Calculated properties

compound	system	method	remark	bond length d(O-O) [Å]	highest harmonic vibrational frequency of the defect atoms (host fixed) [cm⁻¹]	mean atoms-in-molecules (AIM) charge of that oxygen [e]
interstitial oxygen in amorphous InGaZnO$_4$	charge 0, as a peroxide ion, with O bonded to Ga at 1.91 Å, In at 2.13 Å, and O bonded to In at 2.19 Å, In at 2.33 Å	r2SCAN meta-GGA	a learned potential made the glass	1.475	898	-0.71